(1 0 1) tetragonal Ti3Pd2 surface (P4/mmm), d_slab = 8.4 Å / r2SCAN / theoretical band gap: 0.00 eV
InRhBr6 (C2), sheet, 2 layers / vdW-DF-cx / theoretical band gap: 1.61 eV